vdW-DF-C09 gives YSc$_{2}$Ga$_{2}$N$_{5}$ (space group I4mm) a formation energy of -1.49 eV/atom.
Stillinger-Weber (force field) gives HgZn$_{2}$SeTe$_{2}$ (space group P3m1) (-2.4% (0001) biaxial strain) a strain energy of 9.483 meV atom⁻¹ and a mean in-plane stress σ$_{∥}$ (positive = tensile) of -2.466 GPa.
GGA-PBE predicts that a nanosheet of gallium telluride has an electron affinity of 3.88 eV.
r2SCAN+rVV10 predicts that PbGe$_{2}$SnTe$_{5}$ (space group P3m1) (at p = 2 GPa) has a volume of 28.7 Å^3/atom.
HSE predicts that gallium antimonide (at the lattice parameters of AlSb) has a calculated E$_{gap}$ of 0.61 eV. In the lab, unstrained GaSb (sphalerite, F-43m) shows a band gap of 0.7 eV.
LDA predicts that PbSiCSn (space group P3m1) (at the lattice parameters of GeSiCSn) has an average nearest-neighbor distance of 2.200 Å and a d$_{avg}$ (Pb site to first-shell neighbours) of 2.675 Å.
GGA-PBE gives TiVCu$_{3}$Pb$_{3}$ (space group P4mm) a mean density of states in a window of roughly ±0.2 eV centred on E$_{F}$ of 0.781 states/eV per atom, a degree of spin polarisation around E$_{F}$ of 38.00 % and a highest spin moment of any atom of 2.007 μ_B.
Stillinger-Weber (force field) gives ordered Cd$_{0.75}$Hg$_{0.25}$S (space group P$\bar{4}$3m) a B$_{0}$ of 63 GPa.
GGA-PBEsol gives TiSiC$_{2}$ (space group P3m1) (remark: doubtful) a reciprocal of the direction-averaged inverse hole effective mass of 1.831 m_0.
GGA-PBE gives VNbO$_{4}$ (space group Cmmm) (-1% (100) biaxial strain) a net spin moment of 0.31 μB per atom.
GGA-PBE predicts that Ga5AlN4P2 (space group P3m1) (-1.5% biaxial strain in the (0001) plane) has a mean density of states in a window of roughly ±0.4 eV centred on E$_{F}$ of 0.076 states/eV per atom, a strain energy of 5.514 meV atom⁻¹ and a mean in-plane stress σ$_{∥}$ (positive = tensile) of -4.004 GPa.
GGA-PBE predicts that ordered NbAs$_{0.5}$P$_{0.5}$ (space group Imm2) (+2% strain along the [001] axis, no transverse cell relaxation) has an average nearest-neighbor distance of 2.589 Å, a d$_{min}$(As–first shell) of 2.593 Å and a longest As–X distance (X = first-shell neighbor) of 2.670 Å.
PET-MAD-S 1.6+D3(BJ) (machine-learned potential) predicts that Ba$_{3}$Y$_{2}$S$_{6}$ (space group I4/mmm) (shear strain of +1.12% between the [100] and [001] directions) has a strain energy of 0.158 meV atom⁻¹ and a σ$_{shear}$ of 0.146 GPa.
AM05 gives cubic antiperovskite Ca$_{3}$PbO (ε_[110] = +2%, uniaxial) (remark: without LO-TO splitting) a highest Γ-point phonon frequency of 290 1/cm.
LDA gives InGa$_{2}$AlAs$_{4}$ (space group Cm) (ε_[001] = -1.5%, uniaxial) a longest As–X distance (X = first-shell neighbor) of 2.599 Å and a strain averaged over the two transverse directions of 0.405 %.
GGA-PBEsol gives YInAl2As4 (space group P4/mmm) a volume of 21.1 Å^3/atom.
BLYP predicts that MoAlN (space group P4/nmm) has a calculated E$_{gap}$ of 0.00 eV.
r²SCAN gives TaWGeSi$_{3}$ (space group Amm2) a calculated E$_{gap}$ of 0.00 eV.
r²SCAN predicts that ordered Sc$_{0.25}$Al$_{0.75}$N (space group P$\bar{4}$3m) (at the lattice parameters of GaAl$_{3}$N$_{4}$) has an electron band mass of 0.68 m_0.
GGA-PBE gives CoFeNi$_{2}$ (space group P4mm) (ε_[001] = +2%, uniaxial) a unit-cell edge length a of 2.472 Å, a c of 7.312 Å, a ρ of 8.629 g/cm3, an average nearest-neighbor distance of 2.472 Å, a d$_{min}$(Ni–first shell) of 2.472 Å and a longest Ni–X distance (X = first-shell neighbor) of 2.534 Å.
GGA-PBEsol predicts that tetragonal Sr₂HfNbO₆ (space group P4/mmm) has a volume of 13.4 Å^3/atom.
HSE06@PBE predicts that CsKH$_{2}$F$_{4}$ (space group I422) has a calculated lowest direct bandgap of 8.619 eV.
GGA-PBE gives Ga$_{3}$AlP$_{3}$As (space group Cm) (+0.8% (001) biaxial strain) a unit-cell edge length a of 7.930 Å, a lattice constant b of 7.931 Å, a c of 6.798 Å, a ρ of 3.863 g/cm3, an average nearest-neighbor distance of 2.400 Å and a d$_{min}$(Al–first shell) of 2.384 Å.
GGA-PBEsol predicts that Sn$_{2}$GePb (space group P3m1) (-3% strain along the [0001] axis, no transverse cell relaxation) has a mean density of states in a window of roughly ±0.2 eV centred on E$_{F}$ of 0.180 states/eV per atom, a mean carrier speed at the Fermi energy of 3.879 10⁵ m/s and a stress along the uniaxial loading direction (positive for tension) of -2.635 GPa.